DFT results

formula & symmetry & case & theory & result \\
\hline
Hf6CrMn3Ga2N2 & R-3m & - & DFT (r2SCAN) & compression modulus 141 GPa \\
HfV2Co & P3m1 & - & DFT (r2SCAN) & average volume per atom 14.6 Å^3/atom \\
Ru2SiO6 & P2_1 & - & DFT (r2SCAN) & E_f -1.75 eV per atom \\
Sr2GaRuO6 & Pm-3m & - & hybrid DFT (HSE06) & calculated E_gap 1.89 eV \\
Zn2GeS4 & I-4 & - & G₀W₀@r2SCAN, before the exciton & calculated fundamental gap from G0W0 without electron–hole interaction 3.53 eV \\
Ba3IrO5 & P4bm & - & DFT (r2SCAN) & E_f -2.29 eV per atom \\
GeSb2Se7 & P-1 & - & r2SCAN+rVV10 & average volume per atom 29.9 Å^3/atom \\
manganese(II) orthosilicate (Mn2SiO4) & I-42d & - & hybrid DFT (HSE06) & calculated E_gap 3.92 eV \\
Sc2GaTiO5 & Cm & - & r2SCAN+U & average volume per atom 13.3 Å^3/atom \\
Sr2SnWO6 & P-62c & - & DFT (r2SCAN) & E_f -2.48 eV per atom \\
ScCo2Ge & Fm-3m & (111) surface & DFT (r2SCAN) & E_surf 1.91 J/m² \\
bismuth oxide fluoride (BiOF) & P2_13 & - & DFT (r2SCAN) & compression modulus 41 GPa \\
ferrous sulfide (FeS) & P4_2/mnm & - & r2SCAN+rVV10 & magnetic moment per atom 0.00 μ_B/atom \\
Cs2Sr(TeO4)(TeO3) & P3m1 & - & DFT (r2SCAN) & compression modulus 28 GPa \\
Cu2NiAlSe4 & I-4 & - & DFT (r2SCAN) & average volume per atom 20.9 Å^3/atom \\
ordered SrMg1.5Zn0.5P2(2 0 1) surface & C2/m & - & DFT (r2SCAN) & E_surf 0.77 J/m² \\